Cu2InSn (space group Pmmn) was studied in DFT (LDA), where its DOS near EF (about ±0.2 eV) equals 0.346 states/eV per atom.
Within r²SCAN+SOC, the (110) surface of Ba3MgAg2 (space group P4/mmm) (5.7 Å film) is found to have a DOS near EF (about ±0.2 eV) of 0.942 states/eV per atom.
ZrIn2Ga (space group I4/mmm) was studied in PET-OMAD-S (machine-learned potential), where its arithmetic mean of the Voigt and Reuss shear moduli equals 58.61 GPa, its Hill-averaged Young's modulus equals 144.5 GPa, its elastic stiffness constant C11 equals 159.4 GPa, its elastic stiffness constant C12 equals 84.93 GPa, its elastic stiffness constant C13 equals 39.22 GPa and its elastic stiffness constant C33 equals 168.8 GPa.
A neutral vacancy on the copper sublattice (V_Cu) (site 2 of 3) in AuCu5Zn2 (space group Pbam) (32-atom simulation cell) was studied in BLYP, where its DOS near EF (about ±0.4 eV) equals 0.278 states/eV per atom.
TiReMoS3Se3 (space group Cm) was studied in r²SCAN+D3(BJ), where its V/N equals 19.3 Å^3/atom.
Within PBEsol+DMFT, a neutral vacancy on the hydrogen sublattice (V_H) in CaMnAsH (space group P4/nmm) (32-atom simulation cell) is found to have a maximum long-time d-shell magnetic moment in the paramagnetic phase of 3.778 Bohr magnetons and a highest instantaneous on-site magnetic moment of the d electrons of 3.890 Bohr magnetons.
Within DFT (r2SCAN), a neutral H interstitial in La3FeGa3Ge2 (space group P31m) (27-atom cell) is found to have a largest displacement magnitude among host-lattice atoms of 0.189 Å.
Within DFT (LDA), W2MoN3 (space group P1) is found to have a DOS near EF (about ±0.4 eV) of 0.540 states/eV per atom.